Calculated properties

Pd2In3 in #164, rhenium dopant on a palladium site (RePd), 1/12 substitution
functional: HSE06
remark: doubtful
electronic density of states near the Fermi level (within about 0.4 eV): 0.283 states/eV per atom

LaCu4Al8 in Immm, neutral Al interstitial, 26-atom cell
functional: SCAN+rVV10
electronic density of states near the Fermi level (within about 0.4 eV): 0.340 states/eV per atom

6R-CaSi2 in R-3m
functional: LAK
electronic density of states near the Fermi level (within about 0.4 eV): 0.121 states/eV per atom

Zr2InN in #194, fluorine dopant on a nitrogen site (FN), 1/8 substitution
functional: PBEsol
electronic density of states near the Fermi level (within about 0.4 eV): 0.444 states/eV per atom